Computed values

| crystal | space group | case | method | result |
|---|---|---|---|---|
| orthorhombic gersdorffite (nickel sulfarsenide) | - | (010) facet, 16.8 Å thick layer | r²SCAN | surface energy γ 0.7 J m⁻² |
| Hf1 Sc1 Zn3 Zr1 | I4/mmm, tetragonal | - | r²SCAN+SOC | calculated E_gap 0.0 eV |
| Hf1 Ni4 P2 | P4₂/mnm, tetragonal | (001) facet, 7.1 Å thick layer | r²SCAN | surface energy γ 2.1 J m⁻² |
| RbYbO2 | R-3m | F substituting for O, 1 in 14 | HSE | electronic density of states near the Fermi level (within about 0.4 eV) 0.134 states/eV per atom |